Computed values

According to dielectric-dependent range-separated hybrid r²SCAN, paired Nb_W and F_S substitutionals at adjacent sites in free-standing monolayer 2H-WS2 (remark: such values missed their lab check) has a (-1/0) defect level above the top of the valence band of 2.49 eV, a (-1/0) defect level below the bottom of the conduction band of 0.44 eV and a Fermi-level position of the 0/-1 charge-state transition, with the vacuum level as zero of -3.94 eV.